Computed values

polar Pca2₁ ZrO2 containing Al on 6.25% of cation sites together with compensating O-site vacancies on 1.56% of O sites (ε = -3% (biaxial), (001) film, Zr30Al2O63 SQS supercell, uniform P reversal along the tetragonal-mediated path) was studied in r²SCAN+rVV10 (remark: not checked against measurements), where its energy barrier for polarization reversal equals 62.0 meV per formula unit, its relative energy of the reversed state (initial state = 0, dopants not redistributed) equals 44.0 meV per formula unit and its spontaneous polarisation along c, taken as half the switched charge equals 53.0 μC/cm2.
ZrO2 in the polar orthorhombic phase (space group Pca2_1, No. 29) with uncompensated V_O on 6.25% of O sites (stress-free conditions, Zr32O60 computational cell, concerted polarization reversal of the whole cell via the tetragonal state) was studied in DFT (LDA) (remark: not checked against measurements; probably an upper bound), where its energy barrier for polarization reversal equals 43.7 meV per formula unit.
polar Pca2₁ ZrO2 containing Sc on 6.25% of cation sites together with compensating O-site vacancies on 1.56% of O sites ((001) film, εxx = εyy = -1%, single SQS cell (Zr30Sc2O63), lowest unconstrained switching pathway found, 32 f.u. switched) was studied in DFT (PBEsol) (remark: not checked against measurements; the path passes a structure below both polar states), where its energy barrier for polarization reversal equals 26.4 meV per formula unit.
Within DFT (LDA), wurtzite-structure GaN with 8.33% of its cation sites occupied by Sc ((0001) film, εxx = εyy = +1%, single SQS cell (Ga44Sc4N48), lowest unconstrained switching pathway found, 48 f.u. switched) (remark: not checked against measurements) is found to have an energy barrier for polarization reversal of 107.4 meV per formula unit.
Within r²SCAN+rVV10, Ti-alloyed polar Pca2₁ Hf0.5Zr0.5O2 with Ti on 6.25% of cation sites ((001) film, +1% biaxial strain, Hf15Zr15Ti2O64 SQS cell, homogeneous polarization switching via Pbcm with O crossing the cation planes) (remark: not checked against measurements) is found to have an energy barrier for polarization reversal of 144.0 meV per formula unit, a relative energy of the reversed state (initial state = 0, dopants not redistributed) of 0.6 meV per formula unit and a spontaneous polarisation along c, taken as half the switched charge of 71.2 μC/cm2.
the polar Pca2₁ phase of ZrO2 with 6.25 cat.% Al and F on 3.12% of anion sites (fully relaxed, one Zr30Al2O62F2 SQS, uniform shift-across (SA) switching path through Pbcm, O passing through the cation planes) was studied in HSE06 on r²SCAN+rVV10 geometries (remark: not checked against measurements), where its energy barrier for polarization reversal equals 155.1 meV per formula unit.
Within DFT (LDA), layer-ordered wurtzite AlN with Sc on 25% of cation sites, all in every second (0001) cation layer (mechanically free, Al36Sc12N48 cell, lowest of the unconstrained pathways found for reversing the polarization of 48 formula units) (remark: not checked against measurements) is found to have an energy barrier for polarization reversal of 75.4 meV per formula unit.
wurtzite AlN alloyed with Zn and Hf at 25% and 25% of the cation sites, respectively (0 GPa, one Al24Zn12Hf12N48 quasirandom supercell, lowest of the unconstrained ferroelectric switching paths found, 48 formula units) was studied in DFT (LDA) (remark: not checked against measurements), where its energy barrier for polarization reversal equals 63.7 meV per formula unit.
Within DFT (PBEsol), wurtzite AlN with Mg on 8.33% of the cation sites and Zr on 8.33% of the cation sites (stress-free, one quasi-random Al40Mg4Zr4N48 cell, uniform polarization reversal through the layered hexagonal structure) (remark: not checked against measurements) is found to have an energy barrier for polarization reversal of 123.1 meV per formula unit, a relative energy of the reversed state (initial state = 0, dopants not redistributed) of 3.5 meV per formula unit and a spontaneous polarisation along c, taken as half the switched charge of 122.3 μC/cm2.
Within DFT (r2SCAN), polar Pca2₁ ZrO2 containing Lu on 6.25% of cation sites together with compensating O-site vacancies on 1.56% of O sites (0 GPa, one Zr30Lu2O63 quasirandom supercell, lowest of the unconstrained ferroelectric switching paths found, 32 formula units) (remark: not checked against measurements) is found to have an energy barrier for polarization reversal of 27.5 meV per formula unit.
Within HSE06 on r²SCAN+rVV10 geometries, polar orthorhombic (Pca21) Hf0.5Zr0.5O2 with Zn on 3.12% of the cation sites and compensating vacancies on 1.56% of the O sites (stress-free, one quasi-random Zr16Hf15ZnO63 cell, uniform polarization reversal with oxygen crossing the cation planes, through Pbcm) (remark: not checked against measurements) is found to have an energy barrier for polarization reversal of 170.3 meV per formula unit.
Within r²SCAN+rVV10, polar Pca2₁ ZrO2 containing Y on 6.25% of cation sites together with compensating O-site vacancies on 1.56% of O sites ((001) film, -1% biaxial strain, Zr30Y2O63 SQS cell, homogeneous polarization switching via Pbcm with O crossing the cation planes) (remark: not checked against measurements) is found to have an energy barrier for polarization reversal of 132.6 meV per formula unit, a relative energy of the reversed state (initial state = 0, dopants not redistributed) of 2.3 meV per formula unit and a spontaneous polarisation along c, taken as half the switched charge of 66.0 μC/cm2.
polar Pca2₁ ZrO2 containing Mg on 3.12% of cation sites together with compensating O-site vacancies on 1.56% of O sites ((001) film, +3% biaxial strain, Zr31MgO63 SQS cell, homogeneous polarization switching via Pbcm with O crossing the cation planes) was studied in DFT (r2SCAN) (remark: not checked against measurements), where its energy barrier for polarization reversal equals 164.2 meV per formula unit, its relative energy of the reversed state (initial state = 0, dopants not redistributed) equals 0.1 meV per formula unit and its spontaneous polarisation along c, taken as half the switched charge equals 76.1 μC/cm2.
polar orthorhombic (Pca21) HfO2 with Pb on 3.12% of the cation sites and compensating vacancies on 1.56% of the O sites (stress-free, one quasi-random Hf31PbO63 cell, lowest unconstrained path found for polarization reversal in 32 formula units) was studied in r²SCAN+rVV10 (remark: not checked against measurements), where its energy barrier for polarization reversal equals 57.5 meV per formula unit.
polar orthorhombic (Pca21) ZrO2 with Al on 12.5% of the cation sites and Ta on 12.5% of the cation sites (stress-free, one quasi-random Zr24Al4Ta4O64 cell, lowest unconstrained path found for polarization reversal in 32 formula units) was studied in DFT (PBEsol) (remark: not checked against measurements), where its energy barrier for polarization reversal equals 6.6 meV per formula unit.
Within DFT (PBEsol), polar Pca2₁ HfO2 containing Ba on 3.12% of cation sites together with compensating O-site vacancies on 1.56% of O sites (uniform switching with polar-spacer interchange, (001) film, ε_biax = 0%, one quasirandom Hf31BaO63 cell) (remark: not checked against measurements) is found to have an energy barrier for polarization reversal of 51.5 meV per formula unit, a relative energy of the reversed state (initial state = 0, dopants not redistributed) of 27.6 meV per formula unit and a spontaneous polarisation along c, taken as half the switched charge of 49.5 μC/cm2.
polar Pca2₁ HfO2 containing Ca on 3.12% of cation sites together with compensating O-site vacancies on 1.56% of O sites (uniform switching with polar-spacer interchange, (111) film, ε_biax = +3%, one quasirandom Hf31CaO63 cell) was studied in r²SCAN+rVV10 (remark: not checked against measurements; another path to the same state is lower), where its energy barrier for polarization reversal equals 50.3 meV per formula unit.
the polar o-phase of ZrO2 (Pca2_1) with Si substituting 3.12% of the cations and 3.12% of the O sites left vacant without charge compensation (fully relaxed, one Zr31SiO62 SQS, uniform shift-across (SA) switching path through Pbcm, O passing through the cation planes) was studied in DFT (LDA) (remark: not checked against measurements), where its energy barrier for polarization reversal equals 119.3 meV per formula unit, its relative energy of the reversed state (initial state = 0, dopants not redistributed) equals 19.9 meV per formula unit and its spontaneous polarisation along c, taken as half the switched charge equals 70.0 μC/cm2.
wurtzite-structure AlN with 16.7% of its cation sites occupied by Lu ((0001) film, εxx = εyy = 0%, single SQS cell (Al40Lu8N48), lowest unconstrained switching pathway found, 48 f.u. switched) was studied in DFT (LDA) (remark: not checked against measurements), where its energy barrier for polarization reversal equals 78.9 meV per formula unit.
Within DFT (PBEsol), wurtzite-structure GaN with 33.3% of its cation sites occupied by Sc ((0001) film, +3% biaxial strain, Ga32Sc16N48 SQS cell, homogeneous polarization switching via the h-BN-like structure) (remark: not checked against measurements) is found to have an energy barrier for polarization reversal of 158.7 meV per formula unit and a relative energy of the reversed state (initial state = 0, dopants not redistributed) of 0.7 meV per formula unit.
the polar o-phase of ZrO2 (Pca2_1) with Ge substituting 6.25% of the cations and 1.56% of the O sites left vacant without charge compensation (fully relaxed at zero stress, one Zr30Ge2O63 special quasirandom structure, uniform switching path that exchanges the polar and spacer layers) was studied in r²SCAN+rVV10 (remark: not checked against measurements), where its energy barrier for polarization reversal equals 32.6 meV per formula unit, its relative energy of the reversed state (initial state = 0, dopants not redistributed) equals 18.8 meV per formula unit and its spontaneous polarisation along c, taken as half the switched charge equals 43.8 μC/cm2.
Within r²SCAN+rVV10, polar Pca2₁ HfO2 containing Al on 6.25% of cation sites together with compensating O-site vacancies on 1.56% of O sites (0 GPa, one Hf30Al2O63 quasirandom supercell, lowest of the unconstrained ferroelectric switching paths found, 32 formula units) (remark: not checked against measurements; may be too low; the saddle is unconfirmed) is found to have an energy barrier for polarization reversal of 38.5 meV per formula unit.
wurtzite AlN alloyed with Zn and W at 6.25% and 2.08% of the cation sites, respectively (σ = 0, Al44Zn3WN48 SQS (one configuration), homogeneous P reversal, wurtzite → h-BN-like → inverted wurtzite) was studied in DFT (PBEsol) (remark: not checked against measurements), where its energy barrier for polarization reversal equals 176.5 meV per formula unit, its relative energy of the reversed state (initial state = 0, dopants not redistributed) equals -5.3 meV per formula unit and its spontaneous polarisation along c, taken as half the switched charge equals 132.1 μC/cm2.
Within DFT (PBEsol), wurtzite-structure Al0.75Sc0.25N with 8.33% of its cation sites occupied by B ((0001) film, 0% biaxial strain, Al32Sc12B4N48 SQS cell, homogeneous polarization switching via the h-BN-like structure) (remark: not checked against measurements) is found to have an energy barrier for polarization reversal of 172.6 meV per formula unit and a relative energy of the reversed state (initial state = 0, dopants not redistributed) of 5.8 meV per formula unit.